First-principles data

According to MACE-MPA-0+D3(BJ) (machine-learned potential), a (001) slab of perovskite TiCaO3 [No. 62] (film thickness 5.3 Å) has a surface energy γ of 1.28 J m⁻².

According to GGA-PBEsol, Al3Pd [No. 62] has a ΔHf of -0.50 eV per atom.

At the HSE level, BiHgRbBr6 [No. 149] shows a cell volume per atom of 40.2 Å3/atom.

At the r²SCAN level, V3Ta3Si2 [No. 155] shows a ΔHf of -0.37 eV per atom.